Calculated properties

crystal, space group, functional, computed bandgap energy [eV]
Ba2La4Ti5O18, R3m, HSE06, 3.9